## O8 Sn3 Sr2 in C2/m, No. 12
DFT-r2SCAN results
G: 46 GPa
modulus of elasticity in tension: 122 GPa

## LaRhAl6 in P4/mmm
r²SCAN+rVV10 results
G: 57 GPa
modulus of elasticity in tension: 142 GPa